Computed values

Calculations on ZrNb₃O (P4/nmm, No. 129) with r²SCAN yield a resistivity at 300 K of a square wire 8 nm wide in r2SCAN of 27.0 μΩ cm.

Calculations on Bi3Po2Te2 (R-3m) with r²SCAN yield a resistivity at 300 K of a square wire 8 nm wide in r2SCAN of 81.7 μΩ cm.

Calculations on Hf₂SnB₂ (R3̄m, No. 166) with r²SCAN yield a resistivity at 300 K of a square wire 8 nm wide in r2SCAN of 23.0 μΩ cm.

Calculations on hexagonal VB₂ with r²SCAN yield a resistivity at 300 K of a square wire 8 nm wide in r2SCAN of 13.8 μΩ cm.

Calculations on YPt₃B (P4mm, No. 99) with r²SCAN yield a resistivity at 300 K of a square wire 8 nm wide in r2SCAN of 29.8 μΩ cm.

Calculations on Sc₃Hf₃Os₄Ir₂ (P3̄m1, No. 164) with r²SCAN yield a resistivity at 300 K of a square wire 8 nm wide in r2SCAN of 28.1 μΩ cm.

Calculations on NaC₆ (P6/mmm, No. 191) with r²SCAN yield a resistivity at 300 K of a square wire 8 nm wide in r2SCAN of 13.5 μΩ cm.

With r²SCAN, we obtain for CaTaN₂ (R3̄m, No. 166) a resistivity at 300 K of a square wire 8 nm wide in r2SCAN of 63.7 μΩ cm.

With r²SCAN, we obtain for HfTa₆Mo₅ (P4/mmm, No. 123) a resistivity at 300 K of a square wire 8 nm wide in r2SCAN of 23.1 μΩ cm.

Calculations on CsCu₄S₃ (P4/mmm, No. 123) with r²SCAN yield a resistivity at 300 K of a square wire 8 nm wide in r2SCAN of 90.6 μΩ cm.

With r²SCAN, we obtain for HfZn (Pm3̄m, No. 221) a resistivity at 300 K of a square wire 8 nm wide in r2SCAN of 60.1 μΩ cm.

Calculations on Li₂PdH₂ (I4/mmm, No. 139) with r²SCAN yield a resistivity at 300 K of a square wire 8 nm wide in r2SCAN of 26.5 μΩ cm.

With r²SCAN, we obtain for MgHfAgB3 (P-3m1) a resistivity at 300 K of a square wire 8 nm wide in r2SCAN of 21.5 μΩ cm.

With r²SCAN, we obtain for Sc₂H₂S (P6₃/mmc, No. 194) a resistivity at 300 K of a square wire 8 nm wide in r2SCAN of 49.5 μΩ cm.

With r²SCAN, we obtain for LiAl₇ (Fm3̄m, No. 225) a resistivity at 300 K of a square wire 8 nm wide in r2SCAN of 16.8 μΩ cm.

With r²SCAN, we obtain for VOs₃BeB₇ (P6₃mc, No. 186) a resistivity at 300 K of a square wire 8 nm wide in r2SCAN of 10.8 μΩ cm.

With r²SCAN, we obtain for SrC6F (P-6m2) a resistivity at 300 K of a square wire 8 nm wide in r2SCAN of 13.1 μΩ cm.

Calculations on Nb₂V₃Si (P6₃/mmc, No. 194) with r²SCAN yield a resistivity at 300 K of a square wire 8 nm wide in r2SCAN of 48.0 μΩ cm.

With r²SCAN, we obtain for HfTaC₂ (R3̄m, No. 166) a resistivity at 300 K of a square wire 8 nm wide in r2SCAN of 29.9 μΩ cm.

Calculations on V6IrSi (Pm-3) with r²SCAN yield a resistivity at 300 K of a square wire 8 nm wide in r2SCAN of 104.0 μΩ cm.

With r²SCAN, we obtain for RbAg₂Au₃ (Cmmm, No. 65) a resistivity at 300 K of a square wire 8 nm wide in r2SCAN of 18.8 μΩ cm.

Calculations on CaAg₆ (I4/mmm, No. 139) with r²SCAN yield a resistivity at 300 K of a square wire 8 nm wide in r2SCAN of 19.9 μΩ cm.

Calculations on Au2InSb (P-6m2) with r²SCAN yield a resistivity at 300 K of a square wire 8 nm wide in r2SCAN of 29.4 μΩ cm.

Calculations on Sr₃Al₂Ge₂ (Immm, No. 71) with r²SCAN yield a resistivity at 300 K of a square wire 8 nm wide in r2SCAN of 56.0 μΩ cm.